Co8Ga (space group I4/mmm, no. 139) | DFT-r2SCAN | density of states within about 0.4 eV of the Fermi level: 0.735 states/eV per atom | spin polarisation near the Fermi level: -62.35 % | largest spin moment on one atom: 1.778 μB
LaRh2O6 (space group P-31m, no. 162) | DFT-HSE06 | density of states within about 0.4 eV of the Fermi level: 0.184 states/eV per atom | spin polarisation near the Fermi level: -99.71 % | largest spin moment on one atom: 0.784 μB
Mg5Y3 (space group Cmmm, no. 65), neutral missing Mg atom (VMg) (site 2 of 3), supercell of 32 atoms | DFT-HSE06 | density of states within about 0.4 eV of the Fermi level: 0.688 states/eV per atom
La2Ag3CuAl4 (space group C222, no. 21), Ba-for-La substitution (BaLa), 1 of 6 replaced | r2SCAN-L | density of states within about 0.4 eV of the Fermi level: 0.604 states/eV per atom
TaPd7 (space group C2/m, no. 12) | DFT-HSE06 | density of states within about 0.4 eV of the Fermi level: 0.311 states/eV per atom
TiNi2Al3 (space group P4/mmm, no. 123), Ta-for-Ti substitution (TaTi), 1 of 4 replaced | TASK | density of states within about 0.4 eV of the Fermi level: 0.435 states/eV per atom
TaWN (space group P4/nmm, no. 129), Nb-for-Ta substitution (NbTa), 1 of 8 replaced | DFT-r2SCAN | density of states within about 0.4 eV of the Fermi level: 0.251 states/eV per atom
BaY2S3 (space group P-3m1, no. 164), Ta-for-Y substitution (TaY), 1 of 8 replaced | r2SCAN+SOC | density of states within about 0.4 eV of the Fermi level: 0.373 states/eV per atom
Ge7C (space group Pm, no. 6), P-for-Ge substitution (PGe) (site 3 of 7), 1 of 28 replaced | HSE12s | density of states within about 0.4 eV of the Fermi level: 0.096 states/eV per atom
Nb2WMo (space group P4/mmm) | r2SCAN+SOC | density of states within about 0.4 eV of the Fermi level: 0.650 states/eV per atom
ordered Zr1.5Ti1.5Au (space group Pmm2, no. 25) | DFT-PBEsol | density of states within about 0.4 eV of the Fermi level: 1.073 states/eV per atom
ordered W0.25Mo0.75Ru3 (space group P-6m2, no. 187), neutral missing Ru atom (VRu) (next to 3 Mo, 8 Ru and 1 W), supercell of 48 atoms | DFT-r2SCAN | density of states within about 0.4 eV of the Fermi level: 0.960 states/eV per atom